First-principles data

RuCuAl₁₂ in Amm2, Ga substitutional on Al (next to 9 Al and 2 Ru), 1 of 48 replaced | GGA-PBEsol | substitution energy E_sub: 0.2 eV
Hf2GeSiO8 in I-4, neutral Ge-on-Hf antisite (site 2 of 2), 24-atom cell | GGA-PBEsol | theoretical maximum gap around the Fermi energy: 2.176 eV | theoretical energy gap between occupied and unoccupied states: 2.176 eV
ZrTaC2 in P4/mmm | LAK (remark: doubtful: it includes the strain energy of another functional's geometry) | ΔE_mix vs. Fm-3m TaC and Fm-3m ZrC: -1.830 meV/atom
Ru₃NiPt₂Al₆ (0 1 0) surface in Cmmm, 19.2 Å slab | r²SCAN | work function Φ: 4.9 eV
D03 Fe₃Si, neutral Fe vacancy defect (next to 8 Fe), Fe-rich environment, 32 atoms per supercell | LDA (remark: doubtful) | E_form: 1.7 eV
BaCdSbF (1 0 0) surface in P4/nmm, 4.6 Å slab | HSE06@PBE | ionization energy: 4.0 eV
ZrTa₄C₅ in C2/m, neutral C vacancy defect (next to 5 Ta and 1 Zr), simulation box of 30 atoms | GGA-PBE | mean outward relaxation of the nearest neighbours around the defect: 0.088 angstrom | largest host-atom relaxation distance: 0.114 angstrom
ordered Sn₀.₅Ge₀.₂₅Si₀.₂₅ in R3m | LDA | DOS within ~0.4 eV of E_F: 0.208 states/eV per atom
CrB-type CaSi (0 0 1) surface, 5.8 Å slab | r2SCAN+D3(BJ) | work function Φ: 3.6 eV
Ir2ZnSi2 in P-3m1, Ge substituting for Si, 25% Ge | LDA | DOS within ~0.4 eV of E_F: 0.354 states/eV per atom
MnP-type NiSi (0 0 1) surface, 8.4 Å slab | GGA-PBE | surface energy per unit area: 1.9 J m⁻²
TaTi2C3 in Immm | GGA-PBE | formation enthalpy: -0.9 eV per atom
Sc₂Ge₂SeS₄ in P3m1 | LDA | cell volume per atom: 20 A^3/atom
ordered InTe₀.₂₅S₀.₇₅, ultrathin sheet | r2SCAN+D3(BJ) (remark: doubtful: it includes the strain energy of another functional's geometry) | E_mix (reference: InTe and InS sheets of the same type): 21.70 meV/atom
Al₃SbAs₂ (11-20) surface in P3m1, 6.3 Å slab | GGA-PBE | electron affinity (EA): 5.0 eV
InN in F-43m, neutral In vacancy defect, In-rich environment, 32 atoms per supercell | GGA-PBEsol | E_form: 6.5 eV